Simulation summary

- Ni4Cu [C2/m]: PBEsol+SOC net spin moment 0.4 μB per atom
- orthorhombic GaS8Ti2V2 [#44], (110) slab, 14.5 Å film: HSE06 net spin moment 0.4 μB per atom
- tetragonal InRh2U2 [#127], (100) slab, 11.3 Å film: PBEsol net spin moment 0.7 μB per atom
- MnAu2Sn6 [Immm], (001) surface, 21.4 Å film: PBEsol net spin moment 0.3 μB per atom
- Ca2MnO3 [Immm]: r2SCAN net spin moment 0.8 μB per atom
- tetragonal Al3Co2Zn [#123]: PBEsol net spin moment 0.1 μB per atom
- orthorhombic BrMnSbSe2 [#62], (001) slab, 12.7 Å film: LDA (remark: not the ground state) net spin moment 1.0 μB per atom
- cubic GaMn2Zn [#225]: r2SCAN net spin moment 1.8 μB per atom
- tetragonal CaCo4LaP4 [#123]: r2SCAN net spin moment 0.3 μB per atom
- tetragonal GeScTb [#139]: HSE12s net spin moment 2.3 μB per atom
- Ni3Ga [Pm-3m]: SCAN net spin moment 0.2 μB per atom [experiment: Ni3Ga (Pm-3m): saturation moment per atom 0.122 μB (doped with 1 at.% Fe; printed per Fe atom, magnetization)]
- tetragonal FeHf3Mn2 [#123], (101) slab, 11.8 Å film: HSE06 net spin moment 0.5 μB per atom
- Mn3B2 [P4/mbm]: PBEsol net spin moment 0.8 μB per atom
- tetragonal AgAu2Mn [#119], (100) slab, 8.0 Å film: LDA net spin moment 1.1 μB per atom
- Pd2Pt2Sn, (100)-oriented slab, about 9 Å thick ({100} on the underlying tetragonal axes), with Co for the outermost Pd: vdW-DF-C09 net spin moment 0.3 μB per atom
- Cr2Rh3 [I4/mmm], (101) surface, 7.8 Å film: r2SCAN (remark: doubtful) net spin moment 0.4 μB per atom